Calculated properties

At the DFT (r2SCAN) level, SrIr4B4 (P42/n) shows a B-p PDOS at E_F of 0.0877 per eV per atom of any kind.
At the DFT (r2SCAN) level, CrB-type VB (#63) shows a B-p PDOS at E_F of 0.0168 per eV per atom of any kind.